Simulation summary

With r2SCAN meta-GGA, we obtain for Si₂CGe in R3m a density of states within about 0.2 eV of the Fermi level of 0.096 states/eV per atom.
Calculations on W3Mo in Cmmm with WC yield a density of states within about 0.2 eV of the Fermi level of 0.489 states/eV per atom.
With WC, we obtain for a (111)-oriented slab of MnNi₃ (approximately 8 Å thick, with Pd on the outermost Ni sites) a density of states within about 0.2 eV of the Fermi level of 1.045 states/eV per atom, a spin polarisation near the Fermi level of -17.86 % and a largest spin moment on one atom of 3.682 μB.
With GGA-PBE, we obtain for B2 AlPd(110) surface (6.5 Å thick layer) a density of states within about 0.2 eV of the Fermi level of 0.420 states/eV per atom.
Calculations on the (100) surface of ThBi2 in P4/nmm (11.3 Å film) with GGA-PBEsol yield a density of states within about 0.2 eV of the Fermi level of 0.572 states/eV per atom.
Calculations on ordered Sn₀.₂₅Ge₀.₇₅ in R3m with r2SCAN+D3(BJ)-ATM yield a density of states within about 0.2 eV of the Fermi level of 0.049 states/eV per atom.
Calculations on monoclinic Nb₆C₅(110) surface in C2/m (13.5 Å thick layer) with BLYP yield a density of states within about 0.2 eV of the Fermi level of 0.435 states/eV per atom.
With r2SCAN+rVV10, we obtain for CuSe in Pmmn a density of states within about 0.2 eV of the Fermi level of 0.456 states/eV per atom and a mean Fermi velocity of 5.266 10⁵ m/s.
Calculations on HfN in P6₃/mmc with AM05 yield a density of states within about 0.2 eV of the Fermi level of 0.261 states/eV per atom and a mean Fermi velocity of 6.664 10⁵ m/s.
With GGA-PBE, we obtain for GaAlNAs in R3m a density of states within about 0.2 eV of the Fermi level of 0.157 states/eV per atom and a mean Fermi velocity of 4.812 10⁵ m/s.
With GGA-PBE, we obtain for SrCu2Ge2 in I4/mmm a density of states within about 0.2 eV of the Fermi level of 0.312 states/eV per atom.
With GGA-PBE, we obtain for VPtSi(110) surface in F4̄3m (4.1 Å thick layer) (remark: doubtful) a density of states within about 0.2 eV of the Fermi level of 0.541 states/eV per atom and a spin polarisation near the Fermi level of 33.77 %.
Calculations on HfZr₂CN₂(001) surface in Immm (4.9 Å thick layer) with GGA-PBE yield a density of states within about 0.2 eV of the Fermi level of 0.404 states/eV per atom.
With PBE+D3(BJ), we obtain for an atomically thin sheet of NbSSe in R3m (layer count 3) a density of states within about 0.2 eV of the Fermi level of 0.863 states/eV per atom.
Calculations on Ru(0001) surface (6.4 Å thick layer) with r2SCAN meta-GGA yield a density of states within about 0.2 eV of the Fermi level of 0.874 states/eV per atom.
Calculations on HFeSe₂(010) surface in Pnnm (5.9 Å thick layer) with vdW-DF-C09 yield a density of states within about 0.2 eV of the Fermi level of 0.926 states/eV per atom, a spin polarisation near the Fermi level of -56.38 % and a largest spin moment on one atom of 2.409 μB.
With r2SCAN meta-GGA, we obtain for YRu₂Si₂(100) surface in I4/mmm (6.2 Å thick layer) (remark: doubtful: the average over energy may be far from the value at the Fermi level itself, and can even change the other way) a density of states within about 0.2 eV of the Fermi level of 0.636 states/eV per atom.
With r2SCAN+SOC, we obtain for ThCr2Si2-type LaPd₂As₂(100) surface (10.6 Å thick layer) a density of states within about 0.2 eV of the Fermi level of 0.366 states/eV per atom.
With GGA-PBEsol, we obtain for WC-type MoC(112̄0) surface (7.2 Å thick layer) a density of states within about 0.2 eV of the Fermi level of 0.459 states/eV per atom.
With r2SCAN meta-GGA, we obtain for the (110) surface of KHg2 in Imma (10.8 Å film) (remark: doubtful) a density of states within about 0.2 eV of the Fermi level of 0.476 states/eV per atom.
With GGA-PBEsol, we obtain for CuTe in Fm3̄m a density of states within about 0.2 eV of the Fermi level of 0.492 states/eV per atom and a mean Fermi velocity of 9.658 10⁵ m/s.
Calculations on RhCo(112̄0) surface in R3̄m (7.9 Å thick layer) with GGA-PBE yield a density of states within about 0.2 eV of the Fermi level of 1.481 states/eV per atom, a spin polarisation near the Fermi level of -30.11 % and a largest spin moment on one atom of 1.977 μB.
Calculations on a (111)-oriented slab of CaCd₃ (approximately 13 Å thick, with Y on the outermost Ca sites) with revPBE (remark: doubtful) yield a density of states within about 0.2 eV of the Fermi level of 0.621 states/eV per atom.
With GGA-PBEsol, we obtain for the (010) surface of TiAl in C2/m (7.3 Å film) a density of states within about 0.2 eV of the Fermi level of 0.940 states/eV per atom.